Calculated properties

compound & symmetry & method & result \\
\hline
Pd$_{12}$In$_{3}$Al & P4/mmm, #123 & r2SCAN meta-GGA & number of 4d electrons per palladium atom in filled states 9.3; centroid of the occupied Pd 4d PDOS (E$_{F}$ = 0) -2.57 eV; number of 5s electrons per indium atom in filled states 1.1; centroid of the occupied In 5s PDOS (E$_{F}$ = 0) -5.96 eV; number of 5p electrons per indium atom in filled states 1.9; centroid of the occupied In 5p PDOS (E$_{F}$ = 0) -3.62 eV \\
SrMg$_{3}$In$_{9}$ & C2/m, #12 & r2SCAN meta-GGA & number of 5s electrons per indium atom in filled states 1.4; centroid of the occupied In 5s PDOS (E$_{F}$ = 0) -5.07 eV; number of 5p electrons per indium atom in filled states 2.2; centroid of the occupied In 5p PDOS (E$_{F}$ = 0) -3.18 eV \\
Zr$_{5}$Al$_{2}$Sb & I4/mcm, #140 & r2SCAN meta-GGA & number of 4d electrons per zirconium atom in filled states 3.1; centroid of the occupied Zr 4d PDOS (E$_{F}$ = 0) -1.31 eV; number of 3p electrons per aluminum atom in filled states 2.3; centroid of the occupied Al 3p PDOS (E$_{F}$ = 0) -1.88 eV; number of 5s electrons per antimony atom in filled states 1.4; centroid of the occupied Sb 5s PDOS (E$_{F}$ = 0) -10.15 eV \\
La$_{2}$Al$_{17}$ & R-3m, #166 & r2SCAN meta-GGA & number of 5d electrons per lanthanum atom in filled states 2.3; centroid of the occupied La 5d PDOS (E$_{F}$ = 0) -2.54 eV; number of 4f electrons per lanthanum atom in filled states 0.2; centroid of the occupied La 4f PDOS (E$_{F}$ = 0) -1.18 eV; number of 3p electrons per aluminum atom in filled states 2.0; centroid of the occupied Al 3p PDOS (E$_{F}$ = 0) -4.08 eV \\
HgMn(SeCN)$_{4}$ & I-4, #82 & r2SCAN meta-GGA & number of 2p electrons per nitrogen atom in filled states 3.7; nitrogen 2p band centre (filled states only, valence band top at zero) -4.24 eV; number of 4p electrons per selenium atom in filled states 4.2; selenium 4p band centre (filled states only, valence band top at zero) -2.01 eV \\
Ca$_{2}$Bi$_{2}$O$_{2}$Se$_{3}$ & C2/m, #12 & r2SCAN meta-GGA & number of 4p electrons per selenium atom in filled states 4.8; selenium 4p band centre (filled states only, valence band top at zero) -2.48 eV \\
C4H10Cl2GaN & P21/c & r2SCAN+rVV10 & number of 4p electrons per gallium atom in filled states 0.9; gallium 4p band centre (filled states only, valence band top at zero) -2.53 eV; number of 2p electrons per carbon atom in filled states 3.2; carbon 2p band centre (filled states only, valence band top at zero) -3.24 eV; number of 3p electrons per chlorine atom in filled states 5.4; chlorine 3p band centre (filled states only, valence band top at zero) -1.34 eV \\
Y$_{3}$Ga$_{5}$ZrO$_{14}$ & P321, #150 & r2SCAN meta-GGA & number of 4d electrons per yttrium atom in filled states 1.1; yttrium 4d band centre (filled states only, valence band top at zero) -2.21 eV; number of 4s electrons per gallium atom in filled states 0.5; gallium 4s band centre (filled states only, valence band top at zero) -5.11 eV; number of 4p electrons per gallium atom in filled states 0.8; gallium 4p band centre (filled states only, valence band top at zero) -3.02 eV \\
K$_{2}$CuP$_{2}$O$_{7}$ & P-42$_{1}$m, #113 & r2SCAN+U & number of 3p electrons per potassium atom in filled states 6.0; potassium 3p band centre (filled states only, valence band top at zero) -10.95 eV; number of 3d electrons per copper atom in filled states 9.2; copper 3d band centre (filled states only, valence band top at zero) -3.02 eV; number of 3p electrons per phosphorus atom in filled states 1.1; phosphorus 3p band centre (filled states only, valence band top at zero) -5.05 eV \\
SeBrCl3 & Cc & r2SCAN+rVV10 & number of 4p electrons per selenium atom in filled states 3.0; number of 4p electrons per bromine atom in filled states 5.1; bromine 4p band centre (filled states only, valence band top at zero) -1.43 eV; number of 3p electrons per chlorine atom in filled states 5.3; chlorine 3p band centre (filled states only, valence band top at zero) -1.76 eV \\
La$_{7}$CuBr$_{12}$ & R-3, #148 & r2SCAN+rVV10 & number of 5d electrons per lanthanum atom in filled states 1.9; centroid of the occupied La 5d PDOS (E$_{F}$ = 0) -2.99 eV; number of 4f electrons per lanthanum atom in filled states 0.2; centroid of the occupied La 4f PDOS (E$_{F}$ = 0) -2.95 eV; number of 3d electrons per copper atom in filled states 9.5; centroid of the occupied Cu 3d PDOS (E$_{F}$ = 0) -3.54 eV \\
LiPb2BiTe4 & P2/m & r2SCAN+rVV10 & number of 5s electrons per tellurium atom in filled states 1.8; tellurium 5s band centre (filled states only, valence band top at zero) -10.77 eV; number of 5p electrons per tellurium atom in filled states 4.5; tellurium 5p band centre (filled states only, valence band top at zero) -2.21 eV \\
La₂YCoBi & #123 & r2SCAN+rVV10 & number of 3d electrons per cobalt atom in filled states 7.9; centroid of the occupied Co 3d PDOS (E$_{F}$ = 0) -2.38 eV; number of 6s electrons per bismuth atom in filled states 1.7; centroid of the occupied Bi 6s PDOS (E$_{F}$ = 0) -11.05 eV; number of 6p electrons per bismuth atom in filled states 3.8; centroid of the occupied Bi 6p PDOS (E$_{F}$ = 0) -2.66 eV \\
Ta$_{2}$NiRh & P4mm, #99 & r2SCAN meta-GGA & number of 5d electrons per tantalum atom in filled states 3.9; centroid of the occupied Ta 5d PDOS (E$_{F}$ = 0) -2.72 eV; number of 3d electrons per nickel atom in filled states 8.8; centroid of the occupied Ni 3d PDOS (E$_{F}$ = 0) -2.06 eV; number of 4d electrons per rhodium atom in filled states 8.3; centroid of the occupied Rh 4d PDOS (E$_{F}$ = 0) -3.11 eV \\
Rb$_{2}$Ag$_{2}$SnTe$_{4}$ & Fmm2, #42 & r2SCAN+rVV10 & number of 4p electrons per rubidium atom in filled states 6.0; rubidium 4p band centre (filled states only, valence band top at zero) -11.46 eV; number of 4d electrons per silver atom in filled states 9.9; silver 4d band centre (filled states only, valence band top at zero) -3.93 eV; number of 5s electrons per tin atom in filled states 1.4; tin 5s band centre (filled states only, valence band top at zero) -7.99 eV \\
Mg$_{3}$Au$_{2}$ & I4/mmm, #139 & r2SCAN meta-GGA & number of 5d electrons per gold atom in filled states 9.8; centroid of the occupied Au 5d PDOS (E$_{F}$ = 0) -5.13 eV \\
Cu$_{5}$SnAs & P4/mmm, #123 & r2SCAN meta-GGA & number of 3d electrons per copper atom in filled states 9.7; centroid of the occupied Cu 3d PDOS (E$_{F}$ = 0) -3.33 eV; number of 5s electrons per tin atom in filled states 1.5; centroid of the occupied Sn 5s PDOS (E$_{F}$ = 0) -8.27 eV; number of 5p electrons per tin atom in filled states 3.5; centroid of the occupied Sn 5p PDOS (E$_{F}$ = 0) -3.91 eV \\
C$_{4}$H$_{14}$N$_{16}$O$_{2}$ & P-1, #2 & r2SCAN+rVV10 & number of 2p electrons per nitrogen atom in filled states 3.5; nitrogen 2p band centre (filled states only, valence band top at zero) -5.36 eV \\
Bi7O6F9 & Aem2 & r2SCAN meta-GGA & number of 2p electrons per fluorine atom in filled states 5.6; fluorine 2p band centre (filled states only, valence band top at zero) -3.90 eV \\
Sr$_{2}$Cu$_{4}$AgSb$_{3}$ & P-4m2, #115 & r2SCAN meta-GGA & number of 3d electrons per copper atom in filled states 9.8; centroid of the occupied Cu 3d PDOS (E$_{F}$ = 0) -3.16 eV; number of 4d electrons per silver atom in filled states 9.9; centroid of the occupied Ag 4d PDOS (E$_{F}$ = 0) -5.25 eV; number of 5s electrons per antimony atom in filled states 1.7; centroid of the occupied Sb 5s PDOS (E$_{F}$ = 0) -9.90 eV \\
MgHf$_{3}$Ru$_{4}$ & P4/mmm, #123 & r2SCAN meta-GGA & number of 5d electrons per hafnium atom in filled states 2.9; centroid of the occupied Hf 5d PDOS (E$_{F}$ = 0) -2.53 eV; number of 4d electrons per ruthenium atom in filled states 7.5; centroid of the occupied Ru 4d PDOS (E$_{F}$ = 0) -2.05 eV \\
RbLuO$_{2}$ & R-3m, #166 & r2SCAN meta-GGA & number of 2p electrons per oxygen atom in filled states 5.1; oxygen 2p band centre (filled states only, valence band top at zero) -1.65 eV \\
tavorite lithium nickel fluorosulfate & - & r2SCAN+U & number of 2p electrons per fluorine atom in filled states 5.8; fluorine 2p band centre (filled states only, valence band top at zero) -3.13 eV \\
Ba$_{2}$Pd$_{5}$Ge$_{3}$ & Ibam, #72 & r2SCAN meta-GGA & number of 4p electrons per germanium atom in filled states 2.9; centroid of the occupied Ge 4p PDOS (E$_{F}$ = 0) -3.08 eV \\
buetschliite-type K$_{2}$Mn(SeO$_{3}$)$_{2}$ & - & r2SCAN+U & number of 2p electrons per oxygen atom in filled states 5.0; oxygen 2p band centre (filled states only, valence band top at zero) -3.54 eV \\
SrPdIn5 & P4/mmm & r2SCAN meta-GGA & number of 4d electrons per palladium atom in filled states 9.3; centroid of the occupied Pd 4d PDOS (E$_{F}$ = 0) -3.50 eV; number of 5s electrons per indium atom in filled states 1.2; centroid of the occupied In 5s PDOS (E$_{F}$ = 0) -5.32 eV; number of 5p electrons per indium atom in filled states 2.0; centroid of the occupied In 5p PDOS (E$_{F}$ = 0) -2.87 eV \\
V$_{6}$Cr$_{5}$Ge & Immm, #71 & r2SCAN meta-GGA & number of 4p electrons per germanium atom in filled states 3.3; centroid of the occupied Ge 4p PDOS (E$_{F}$ = 0) -3.82 eV \\
Hg2Sb2O7 & Fd-3m & r2SCAN meta-GGA & number of 5d electrons per mercury atom in filled states 9.9; mercury 5d band centre (filled states only, valence band top at zero) -4.53 eV; number of 5s electrons per antimony atom in filled states 0.6; antimony 5s band centre (filled states only, valence band top at zero) -8.85 eV; number of 5p electrons per antimony atom in filled states 1.1; antimony 5p band centre (filled states only, valence band top at zero) -5.30 eV \\
CaPd6Ga12 & R-3m & r2SCAN meta-GGA & number of 4d electrons per palladium atom in filled states 9.2; centroid of the occupied Pd 4d PDOS (E$_{F}$ = 0) -3.87 eV; number of 4s electrons per gallium atom in filled states 1.1; centroid of the occupied Ga 4s PDOS (E$_{F}$ = 0) -6.61 eV; number of 4p electrons per gallium atom in filled states 2.1; centroid of the occupied Ga 4p PDOS (E$_{F}$ = 0) -3.78 eV \\
Sc$_{2}$Zr$_{3}$Rh$_{2}$ & C2/m, #12 & r2SCAN meta-GGA & number of 3d electrons per scandium atom in filled states 1.7; centroid of the occupied Sc 3d PDOS (E$_{F}$ = 0) -1.40 eV; number of 4d electrons per zirconium atom in filled states 3.1; centroid of the occupied Zr 4d PDOS (E$_{F}$ = 0) -1.94 eV; number of 4d electrons per rhodium atom in filled states 8.3; centroid of the occupied Rh 4d PDOS (E$_{F}$ = 0) -3.20 eV \\
C4H8ClCuOS & P21/c & r2SCAN+rVV10 & number of 2p electrons per oxygen atom in filled states 4.2; oxygen 2p band centre (filled states only, valence band top at zero) -4.37 eV; number of 3p electrons per sulfur atom in filled states 3.9; sulfur 3p band centre (filled states only, valence band top at zero) -4.83 eV; number of 3p electrons per chlorine atom in filled states 5.7; chlorine 3p band centre (filled states only, valence band top at zero) -3.11 eV \\
V$_{3}$Ru$_{3}$Rh$_{2}$ & Pmmm, #47 & r2SCAN meta-GGA & number of 3d electrons per vanadium atom in filled states 3.8; centroid of the occupied V 3d PDOS (E$_{F}$ = 0) -2.11 eV; number of 4d electrons per ruthenium atom in filled states 7.3; centroid of the occupied Ru 4d PDOS (E$_{F}$ = 0) -2.90 eV; number of 4d electrons per rhodium atom in filled states 8.2; centroid of the occupied Rh 4d PDOS (E$_{F}$ = 0) -3.20 eV \\